With PET-MAD-S 1.6+D3(BJ) (machine-learned potential), we obtain for MgAg2SnTe4 [Aem2] a mean atomic volume of 33.0 Å^3/atom.